Simulation summary

BiMgTiO5 (P21/c) by r2SCAN -> average Bi Bader charge 2.21 e, average Mg Bader charge 1.77 e, average Ti Bader charge 2.25 e, average O Bader charge -1.25 e
Nb5As4 (I4/m) by r2SCAN -> average Nb Bader charge 0.87 e, average As Bader charge -1.09 e
BaHgGeSe4 (Ama2) by r²SCAN+rVV10 -> average Ba Bader charge 1.50 e, average Hg Bader charge 0.44 e, average Ge Bader charge 1.05 e, average Se Bader charge -0.75 e
Sc2PtZn16 (R3m) by r2SCAN -> average Sc Bader charge 1.55 e, average Pt Bader charge -1.21 e, average Zn Bader charge -0.12 e
Nb2Ni3Ga (P6_3/mmc) by r2SCAN -> average Nb Bader charge 0.93 e, average Ni Bader charge -0.57 e, average Ga Bader charge -0.16 e
Sr2HfSe4 (Pbam) by r²SCAN+rVV10 -> average Sr Bader charge 1.50 e, average Hf Bader charge 2.16 e, average Se Bader charge -1.29 e
Nd2Fe17N3 (R-3m) by r2SCAN -> average Nd Bader charge 1.62 e, average Fe Bader charge 0.08 e, average N Bader charge -1.51 e
TmBi2O4Cl (P4/mmm) by r2SCAN -> average Tm Bader charge 2.26 e, average Bi Bader charge 1.89 e, average O Bader charge -1.32 e, average Cl Bader charge -0.78 e
C19H17ClO (P21) by r²SCAN+rVV10 -> average C Bader charge 0.02 e, average H Bader charge 0.06 e, average O Bader charge -1.16 e, average Cl Bader charge -0.26 e
Ba3P2S8 (P-3m1) by r²SCAN+rVV10 -> average Ba Bader charge 1.54 e, average P Bader charge 1.74 e, average S Bader charge -1.01 e
Rb2Pa2PuSe6 (C2/m) by r²SCAN+rVV10 -> average Rb Bader charge 0.81 e, average Pa Bader charge 2.06 e, average Pu Bader charge 1.59 e, average Se Bader charge -1.22 e
MgNi6Ga5 (Cmmm) by r2SCAN -> average Mg Bader charge 1.60 e, average Ni Bader charge -0.47 e, average Ga Bader charge 0.24 e
K5NaH6 (C2/m) by r2SCAN -> average K Bader charge 0.78 e, average Na Bader charge 0.85 e, average H Bader charge -0.79 e
MnCuZn4 (P4/mmm) by r2SCAN -> average Mn Bader charge 0.44 e, average Cu Bader charge -0.17 e, average Zn Bader charge -0.07 e
MgHf2ZrN4 (Imma) by r2SCAN -> average Mg Bader charge 1.73 e, average Hf Bader charge 2.17 e, average Zr Bader charge 2.03 e, average N Bader charge -2.03 e
Na2LiAlH6 (R-3) by r2SCAN -> average Na Bader charge 0.87 e, average Li Bader charge 0.87 e, average Al Bader charge 2.35 e, average H Bader charge -0.83 e
RbAgHfSeS2 (P2_1/m) by r²SCAN+rVV10 -> average Rb Bader charge 0.82 e, average Ag Bader charge 0.24 e, average Hf Bader charge 2.19 e, average Se Bader charge -1.01 e, average S Bader charge -1.12 e
C14H12CdO8S (P2/c) by r²SCAN+rVV10 -> average Cd Bader charge 1.40 e, average H Bader charge 0.29 e, average C Bader charge 0.20 e, average O Bader charge -1.29 e, average S Bader charge 2.66 e
Sr2ZrIr4Ge3 (P-4m2) by r2SCAN -> average Sr Bader charge 1.39 e, average Zr Bader charge 1.60 e, average Ir Bader charge -1.19 e, average Ge Bader charge 0.13 e
defect chalcopyrite HgIn2Te4 by r²SCAN+rVV10 -> average Hg Bader charge 0.14 e, average In Bader charge 0.80 e, average Te Bader charge -0.44 e
Hf3Co4Zn (R-3m) by r2SCAN -> average Hf Bader charge 1.44 e, average Co Bader charge -1.07 e, average Zn Bader charge -0.05 e
YRh2Ga (P4/mmm) by r2SCAN -> average Y Bader charge 1.62 e, average Rh Bader charge -0.89 e, average Ga Bader charge 0.16 e
Nb2Co3Ga2 (R3m) by r2SCAN -> average Nb Bader charge 1.15 e, average Co Bader charge -0.72 e, average Ga Bader charge -0.08 e
CeCrF5 (C2/c) by r²SCAN+U -> average Ce Bader charge 2.36 e, average Cr Bader charge 1.62 e, average F Bader charge -0.80 e
CsInHfF6 (P312) by r2SCAN -> average Cs Bader charge 0.95 e, average In Bader charge 0.95 e, average Hf Bader charge 2.89 e, average F Bader charge -0.80 e
NiPO4 (P2_1/c) by r²SCAN+U -> average Ni Bader charge 1.67 e, average P Bader charge 3.88 e, average O Bader charge -1.39 e
tetragonal LiMnO2 (I41/amd) by r²SCAN+U -> average Li Bader charge 0.91 e, average Mn Bader charge 1.77 e, average O Bader charge -1.34 e
BiAl2Te4 (P4/nnc) by r²SCAN+rVV10 -> average Bi Bader charge 0.62 e, average Al Bader charge 1.98 e, average Te Bader charge -1.15 e
Li2SrTiO4 (P3_121) by r2SCAN -> average Li Bader charge 0.89 e, average Sr Bader charge 1.61 e, average Ti Bader charge 2.18 e, average O Bader charge -1.39 e
Fr4Pb3F10 (I4/mmm) by r2SCAN -> average Fr Bader charge 0.93 e, average Pb Bader charge 1.57 e, average F Bader charge -0.84 e
Cu3Cr8SnS16 (R3m) by r2SCAN -> average Cu Bader charge 0.62 e, average Cr Bader charge 1.40 e, average Sn Bader charge 1.58 e, average S Bader charge -0.91 e
CsTlFeBr4 (P2_1/m) by r²SCAN+U+rVV10 -> average Cs Bader charge 0.86 e, average Tl Bader charge 0.71 e, average Fe Bader charge 1.17 e, average Br Bader charge -0.68 e